Simulation summary

We ran PET-MAD-S 1.6 (machine-learned potential) on the In_Ga (q = 0) defect (site 2 of 2) in ordered In₀.₅Al₀.₅GaO₃ (P1) (supercell size: 30 atoms, reference: pure elements) and found that its defect formation energy is 0.9 eV.